Simulation summary

* monoclinic VPtGe [P2_1/m, #11]: rMS-RPBEl (remark: doubtful: it includes the strain energy of another functional's geometry) formation energy -0.5 eV atom⁻¹
* gamma-GaSe [R3m, #160]: r²SCAN+D3(BJ) formation energy -0.7 eV atom⁻¹; vs experimental value: GaSe (phase not stated): formation enthalpy -161.2 kJ/mol
* monoclinic Zn4CdS2Te3 [Cm, #8]: PBEsol+D3 formation energy -0.4 eV atom⁻¹
* cubic SrGaH5 [F-43m, #216]: RPA@r²SCAN formation energy -0.2 eV atom⁻¹
* tetragonal MgGa2Se4 [I-42m, #121]: PBEsol formation energy -0.7 eV atom⁻¹
* monoclinic BaRaSr4S6 [C2/m, #12]: r²SCAN+SOC (remark: doubtful: it includes the strain energy of another functional's geometry) formation energy -2.4 eV atom⁻¹
* tetragonal YPd5Sb [P4/mmm, #123]: PBEsol formation energy -0.7 eV atom⁻¹
* rhombohedral Pb7S3Se4 [R3m, #160]: r2SCAN formation energy -0.7 eV atom⁻¹
* Ba2SrRuO6 [R-3]: PBEsol (remark: not the ground state) formation energy -2.2 eV atom⁻¹
* cubic Ba2GaSbO6 [Fm-3m, #225]: HSE06 formation energy -2.3 eV atom⁻¹
* orthorhombic CaGaSi [Imma, #74]: PBEsol formation energy -0.4 eV atom⁻¹
* Sn4TiS4Se6 [P3m1]: SCAN (remark: doubtful: it includes the strain energy of another functional's geometry) formation energy -0.6 eV atom⁻¹